DFT results

Sc3CP (space group No. 63) by PBEsol -> elastic Debye temperature θD 576.9 K
cesium potassium gold phosphide (Cs3KAu2P2) (space group No. 6), neutral lithium interstitial (Li_i), supercell of 32 atoms by PBEsol -> calculated maximum bandgap in the neighbourhood of the Fermi energy 0.781 eV, calculated gap between the highest occupied and lowest unoccupied levels 0.000 eV
Sc6Se2S3 (space group No. 12) by r²SCAN+D3(BJ) (remark: doubtful: it includes the strain energy of another functional's geometry) -> heat of formation -1.90 eV atom⁻¹
platinum telluride (PtTe) (space group No. 194), (10-10) surface plane, 7.3 Å thick by PBEsol -> specific surface energy 0.47 J/m2